According to DD-r2SCANH, PbInAlF₆ (P312) has a calculated E_g^dir of 5.725 eV.